Computed values

[r²SCAN+rVV10] Ba3Bi2 [P-3m1]: shear modulus μ = 12.4 GPa, Young's modulus = 32.2 GPa, Poisson's coefficient ν = 0.30, density = 6.00 g/cc, bulk modulus = 26.2 GPa, universal elastic anisotropy index = 0.37
[hybrid DFT (HSE06)] O9Re2V [Cmc21]: largest sphere-integrated V moment magnitude = 0.68 μB, largest sphere-integrated O moment magnitude = 0.13 μB
[r²SCAN+U+rVV10] CrHI4 [C2/c]: dNN(H–I) = 1.91 Å, dNN(Cr–I) = 2.72 Å
[hybrid DFT (HSE06)] orthorhombic LaYO3 [Pnma]: calculated Eg = 6.31 eV